DFT results

We ran HSE06-D3(BJ)//r2SCAN+rVV10 on the etch step (*O)SiCl3 + HCl(g) + H2O(g) → *OH + H2O(g) + SiCl4(g) (HCl breaking the last Si-O back bond, with H2O as the proton's relay; once the site has reacted with 2 HCl) on α-cristobalite SiO2(101) surface with 4.9 single silanols/nm² (simulation box with 1.63 nm² in-plane area) and found that its calculated gap of the thin slab with its surface states (before the step) is 7.49 eV, its highest occupied level of the slab (before the step, relative to vacuum) is -8.91 eV, its lowest unoccupied level of the slab (before the step, relative to vacuum) is -1.42 eV, its calculated gap of the thin slab with its surface states (after the step, with any gaseous product gone) is 7.49 eV, its highest occupied level of the slab (after the step, with any gaseous product gone, relative to vacuum) is -8.87 eV and its lowest unoccupied level of the slab (after the step, with any gaseous product gone, relative to vacuum) is -1.38 eV.